an extra Mo atom in amorphous Ru70Ta30, relaxed from the largest voids, mean over sites
functional: PBEsol on r²SCAN geometries
remark: not checked against measurements; a learned potential made the glass; a lower path may be missing
solution energy at the easiest hop's saddle (against bulk Mo): 2.23 eV

Zr_i in amorphous Ru₅₀Ta₅₀, relaxed from the largest voids, mean over sites
functional: RPBE on r²SCAN geometries
remark: not checked against measurements; a learned potential made the glass; some hops end in hardly any well
solution energy at the easiest hop's saddle (against bulk Zr): 1.97 eV

Cu_i in amorphous Ru₈₀P₂₀, relaxed from the largest voids, mean over sites
functional: PBEsol on r²SCAN geometries
remark: not checked against measurements; a learned potential made the glass; other atoms move most in some hops
solution energy at the easiest hop's saddle (against bulk Cu): 1.82 eV

W_i in amorphous Ru₅₀Zr₅₀, relaxed from the largest voids, mean over sites
functional: RPBE on r²SCAN geometries
remark: not checked against measurements; a learned potential made the glass; other atoms move most in some hops
solution energy at the easiest hop's saddle (against bulk W): 2.14 eV